- an antiparallel bilayer of GaS on H-MoTe2 midway between AbA BaaB and AbA CbbC stacking, sites lettered from the bottom, anions in capitals, strained to a common lattice: r2SCAN+rVV10 (remark: not checked against measurements) energy relative to AbA BaaB stacking 19.44 meV per unit cell, interlayer separation measured between the facing planes of atoms 3.541 Å, ΔV (top vacuum − bottom vacuum) 32.4 mV
- L12 HfRh₃: r²SCAN (remark: not checked against measurements) percentage Hf s character of the projected density of states at the Fermi level 9 %, Hf-p fraction of the projected DOS at the Fermi energy 1 %, Hf d-state weight in the summed PDOS at E_F 18 %, percentage Rh s character of the projected density of states at the Fermi level 4 %, Rh-p fraction of the projected DOS at the Fermi energy 5 %, Rh d-state weight in the summed PDOS at E_F 64 %
- atomic Br on I-precovered Mo(110) (5.3 I/nm²), simulation cell of 1.12 nm² in the surface plane: rev-vdW-DF2 (remark: this method missed its lab check on clean surfaces; the layer rearranges into a higher form than its reference, and a lower one may exist) adsorbate binding energy (negative = attractive) -3.34 eV, E_ads − E_ads(clean surface), positive if weaker 0.71 eV
- monoclinic hafnia (P2₁/c, #14), fluorine–hydrogen defect pair (F_O–Hᵢ), O site in a shell of 3 Hf, mean radius 2.08 Å, charge states +1 and 0 with net moments of 1 μB and 0 μB respectively, the +1 state being metastable: r²SCAN (remark: one charge is never the lowest (negative U); this method missed its lab check) donor level (+/0) above E_v 1.48 eV, donor level (+/0) below E_c 3.11 eV
- gaseous HfCpH2, name: (cyclopentadienyl)dihydridohafnium: CCSD(T)//ωB97X-D3(BJ) (remark: not checked against measurements; a ground state's spin is unsure) adiabatic electron affinity (AEA) 0.52 eV, anion VDE 0.61 eV
- the reaction Ir(MeCp)(chd)* → Ir(cyclo[C(CH2)CHCHCHCH])(chd)* + H* on Ir(111) precovered with 3.7 NH per nm², 1.61 nm² cell, chd: 1,3-cyclohexadiene: RPBE//rev-vdW-DF2 (remark: the search may have missed a lower arrangement of the layer; it binds differently on the clean surface) transition-state destabilisation relative to the clean surface, both energies referenced to the gas (positive = less stable) 0.56 eV
- low-density a-InGaZnO₄ model with ρ = 5.53 g·cm⁻³, In atom (bonded to 4 O and 1 H; to 4 O without the defect; 1.85 Å from the defect) at interstitial H (charge -1; as H on metal; nearest metals Zn at 1.7 Å, In at 1.9 Å, Ga at 3.1 Å, Ga at 3.4 Å and Zn at 3.4 Å): r²SCAN (remark: such values missed their lab check, which had only other elements; a learned potential made the glass; usually not the lowest form at this charge) ¹¹⁵In quadrupolar coupling constant C_Q 134 MHz, asymmetry parameter of the nuclear quadrupole interaction 0.54
- 3C-SiC (F-43m) with In on 6.25% of the Si sites (3.0×10²¹ cm⁻³), periodic array of neutral dopants, at the undoped r2SCAN lattice, no spin-orbit coupling: TASK on r2SCAN geometries (remark: not checked against measurements) calculated energy gap of the pure host crystal 1.990 eV
- monoclinic (P21/c) Hf₀.₅Zr₀.₅O₂ with La on 12.5% and Ce on 6.25% of cation sites and compensating vacancies on 3.12% of O sites, cell and ions relaxed to zero stress, single Hf₁₃Zr₁₃La₄Ce₂O₆₂ SQS cell: r2SCAN+rVV10 average Bader charge of La 2.15 e, average Bader charge of Hf 2.70 e, average Bader charge of Zr 2.68 e, average Bader charge of Ce 2.39 e, average Bader charge of O -1.34 e
- Ru(0001), with a quarter layer of O in hcp hollows (2×2), C atom (bonded to H, C and N, and to Ru of the surface; one of 2 alike) of intact adsorbed 1,3-dimethylimidazol-2-ylidene, coverage 0.99 per nm²: RPBE ΔSCF on r2SCAN+rVV10 geometries (remark: not checked against measurements; a bond of the surface opens) core-level C 1s binding-energy shift (relative to C bonded to H, C and N in gaseous IMe, after adding the adsorbate-free surface's work function) -0.30 eV
- amorphous In-Zn-O with In:Zn = 5:1, metal with a share of the trapped electrons at interstitial H (charge -1; with two electrons trapped on metals): r²SCAN (remark: such values missed their lab check, which had only other elements; a learned potential made the glass; most sites may ionize in a larger cell; most sites include a lasting rearrangement of the glass; most sites are probably less stable than at charge +1) mean magnitude of the ¹¹⁵In quadrupolar coupling constant C_Q over 13 sites where that atom is In 250 MHz, unsigned quadrupolar coupling C_Q of the ¹¹⁵In nucleus, lowest value among 13 sites where the species is In 109 MHz, unsigned quadrupolar coupling C_Q of the ¹¹⁵In nucleus, greatest value among 13 sites where the species is In 410 MHz, variability (1 SD) in the magnitude of the ¹¹⁵In QCC (C_Q) across 13 In-occupied sites 86 MHz, mean absolute nuclear quadrupole coupling constant C_Q of indium-115 across the 4 sites with 3 bonded oxygen neighbours 316 MHz, mean absolute nuclear quadrupole coupling constant C_Q of indium-115 across the 3 sites with 4 bonded oxygen neighbours 203 MHz
- clean α-Al₂O₃(0001) slab, C atom (in C6H16NSi; bonded to 3 H and C; one of 4 alike) of reacted SiH3(NiPr2) (split into C6H16NSi (on Al and O) and H (on Al)), surface coverage 0.73 nm⁻²: PBEsol ΔSCF on r2SCAN+rVV10 geometries (remark: not checked against measurements; other products may be lower) chemical shift ΔE_b of the carbon 1s binding energy relative to carbon bonded to 3 hydrogen atoms and to carbon in SiH₃(NiPr₂) vapour -0.39 eV
- BeCu (Pm3̄m, #221), glide on (112) with slip vector 1/2[111̄]: r²SCAN modulus of the Burgers vector for this slip 2.315 Å
- Cu (copper) (Fm3̄m, #225), Ru_Cu-H_i pair, separated by 1.73 Å, 4 host atoms adjacent to both, 5 Cu around H, 108-site supercell: PBEsol on rescaled r2SCAN geometries (remark: not checked against measurements) binding energy (positive for attraction) 0.294 eV
- amorphous Si3N4 with 4.3 NH2 and 4.3 NH per nm², carrying the product of Mo(C6H6)2 → Mo(C6H6)* + C6H6, reaction Mo(C6H6)* + H2 → MoH(C6H6)* + H* (with that H on an atom that held the fragment, with further changes of bonds), lateral cell area: 1.16 nm²: optB88-vdW//r2SCAN+rVV10 (remark: not checked against measurements; its edge-sharing tetrahedra may be unusually reactive; one patch of a glass that a learned potential made; other bonds change too; the precursor's own reaction is doubtful; the slab has a lower form) reaction energy with the products still adsorbed, referenced to the separated reactants -0.08 eV
- L12 Rh₃Sc: PBEsol + Boltzmann transport (remark: the same calculation in r2SCAN missed its lab check) ρ_ph(295 K) 13.8 micro-ohm cm, ρ_ph(373 K) 17.8 micro-ohm cm, ρ_ph(673 K) 32.6 micro-ohm cm
- gas-phase negative ion formation via e⁻ + CI₄ → CI₃⁻ + I: ωB97M-V//ωB97X-D3(BJ) (remark: not checked against measurements) 0 K thermochemical threshold energy -0.83 eV
- reaction Si(NH₂)₂(NHSiH₃)₂ + H₃PO₄ → NH₃ + Si(NH₂)(NHSiH₃)₂(OP(O)(OH)₂) in water, undissociated species, c = 1 mol/L, pure H2O as implicit solvent only: LC-ωPBE-D3(BJ)/SMD//B3LYP-D4 (remark: checked against only a few measurements) Gibbs free energy of reaction at 25 °C -75.9 kJ/mol
- the gas-phase dissociative ionization e⁻ + GeHCl2 → GeHCl + Cl⁺ + 2 e⁻: r2SCAN-D4//ωB97X-D3(BJ) (remark: not checked against measurements) 0 K thermochemical threshold energy 15.83 eV
- amorphous In-Zn oxide (In:Zn = 1:5), Zn atom (neighbours O at 1.97, 1.97, 1.99 and 2.02 Å; nearest metal Zn at 2.89 Å; 3.48 Å from the defect) at an O vacancy (charge +2; the missing O was bonded to 4 Zn; nearest metals Zn at 1.9 Å, Zn at 2.0 Å, Zn at 2.1 Å, Zn at 2.5 Å and Zn at 2.9 Å): r²SCAN (remark: not checked against measurements; a learned potential made the glass; without the cell's charged background, about 0.2 eV higher per unit of positive charge; with the core hole its sign may differ) Zn 1s binding energy shift without final-state effects, relative to the Zn average in the defect-free film -0.07 eV, initial-state Zn 1s core-level shift (CLS) from the same atom's binding energy in the pristine structure -1.10 eV
- interstitial B at the Σ3 (112)[1-10] symmetric tilt grain boundary in fluorite CoSi2, one solute atom per 1.04 nm²: r²SCAN (remark: not checked against measurements; the fracture surfaces are metastable) Rice-Wang change in work of separation per solute atom, solute left in its as-cleaved position (negative if embrittling) -0.56 eV, W_sep(segregated) − W_sep(clean), as-cleaved solute position -0.09 J/m2, segregation energy to the free surface from an interstitial site in bulk CoSi₂, solute left where cleavage leaves it (negative if bound) -2.06 eV
- gas-phase reaction Al(N(CH3)2)2(Me-amd) → AlH(N(CH3)2)(Me-amd) + CH3NCH2, Me-amd: N,N'-dimethylacetamidinate: transition-state theory on CCSD(T)//PBE0-D3(BJ) with Lindemann falloff (remark: the same calculation in ωB97M-V missed its lab check on main-group rates) log10 of the rate constant in s⁻¹ at 300 °C in 100 Pa of N₂ -6.9
- isolated system of one neutral carbon atom and one neutral chlorine atom, lowest electronic state identified: scalar-relativistic r2SCAN ε_HOMO(R = 0.8 Å) -3.93 eV, ε_HOMO(R = 0.9 Å) -3.62 eV, ε_HOMO(R = 1 Å) -3.58 eV, ε_HOMO(R = 1.1 Å) -3.68 eV, ε_HOMO(R = 1.2 Å) -3.87 eV, ε_HOMO(R = 1.3 Å) -4.13 eV
- Si–N bond-breaking reaction between H₃PO₄ and Si(NHSiH₃)F₂-NHSiH₃ (silicon nitride in the cluster approximation) under aqueous conditions, extra explicit waters: 3, etchant: 1 M, mechanism: associative, path: alternative to the lowest found: ωB97M-V/C-PCM//B3LYP-D4 (remark: this method missed its lab check; ωB97M-V's Si-N barriers are far below those from measured etch rates) largest free energy barrier at 25 °C measured from the reactants or any preceding minimum 49.5 kJ/mol
- COOH* → CO* + OH* reaction on silicon-terminated PtSi(011) (axes b < a < c): rev-vdW-DF2 (remark: this method missed its lab check) E_a from the adsorbed reactant 0.62 eV
- the gas-phase dissociative ionization e⁻ + InCl(NMe2) → InCl + NMe2⁺ + 2 e⁻: CCSD(T)//ωB97X-D3(BJ) (remark: not checked against measurements; a ground state's spin is unsure; the ion is taken intact, though it has a lower isomer) 0 K thermochemical threshold energy 9.44 eV
- the aqueous cleavage of the Ga-N bond of Ga(OH)2(H2O)-NH2 (a cluster model of GaN) by OH⁻, 3 further explicit waters, etchant at 1 mol/L, hydrolysis: LC-ωPBE-D3(BJ)/SMD//B3LYP-D4 (remark: this method missed its lab check; includes the metal's uptake of water; the metal may hold too few waters) ΔG of the reactant complex vs. separated reactants (25 °C) 7.5 kJ/mol, activation free energy ΔG‡ for breaking the Ga-N bond at 25 °C (referenced to infinitely separated reactants) 10.8 kJ/mol, ΔG(separated reactants → product complex) at 25 °C 0.5 kJ/mol
- near-interface N dangling bond back-bonded to two Si for Si₃N₄ on Si(001), 3.1 Å into the amorphous Si3N4 from interface 1, total charge 0, reaction: N• + H2 → N-H + H: r2SCAN + transition-state theory with a kT/h prefactor (remark: one path at one site in one model; the products have a lower arrangement; not checked against measurements) decadic logarithm of the ZPVE-corrected rate constant of the reverse reaction in s⁻¹ at 125 °C 7.5, decadic logarithm of the ZPVE-corrected rate constant of the reverse reaction in s⁻¹ at 400 °C 9.9
- TiBr₂* → TiBr* + Br* step on the Al-terminated γ-TiAl(110) slab: rev-vdW-DF2 (remark: this method missed its lab check) E_a from the adsorbed reactant 0.82 eV
- reactant complex of the gas-phase protolysis WH2Cp2 + CH3OH → WH(CH3O)Cp2 + H2, S = 0: r2SCAN-D4//ωB97X-D3(BJ) (remark: not checked against measurements) enthalpy relative to the separated reactants at 298 K -29.6 kJ/mol
- Al(N(CH3)2)2(CH3) adsorbed on Al-terminated Al3Ti(110): RPBE//rev-vdW-DF2 (remark: the same calculation in rev-vdW-DF2 missed its lab check on binding energies) ΔG_ads (harmonic approximation, 200 °C, 10 Pa) 0.55 eV, ΔG_ads (harmonic approximation, 300 °C, 10 Pa) 0.88 eV, ΔG_ads (harmonic approximation, 400 °C, 10 Pa) 1.21 eV
- amorphous WO3 with 4.1 OH per nm² (a model of tungsten's native oxide), reaction HfCpCl3 → Hf(C5H5)Cl2* + Cl* (HfCpCl3 = trichloro(cyclopentadienyl)hafnium), 1.46 nm² cell, gas at 10 Pa: transition-state theory on HSE06-D3(BJ)//r2SCAN+rVV10 (remark: r2SCAN+rVV10 missed its lab check on sticking probabilities; one patch of a glass that a learned potential made; the product can fall back, so it assumes a further step that takes 1 s; with estimated vibrations) log₁₀ of the net reaction rate per surface site (s⁻¹) at 150 °C, side reactions ignored -15.0, log₁₀ of the net reaction rate per surface site (s⁻¹) at 250 °C, side reactions ignored -14.6, log₁₀ of the net reaction rate per surface site (s⁻¹) at 350 °C, side reactions ignored -14.8, log₁₀ of the net reaction rate per surface site (s⁻¹) at 450 °C, side reactions ignored -15.0